ZrPo [P63/mmc]
functional: PET-MAD-S 1.6 (machine-learned potential)
shear modulus (Hill average): 37.08 GPa
Young's modulus (Hill average): 96.03 GPa
elastic constant C11: 125.0 GPa
elastic constant C12: 39.50 GPa
elastic constant C13: 63.04 GPa
elastic constant C33: 124.7 GPa

orthorhombic CoGaAl$_{2}$ [No. 63]
functional: HSE
lowest optical phonon at the zone centre (negative if imaginary): 96.88 cm⁻¹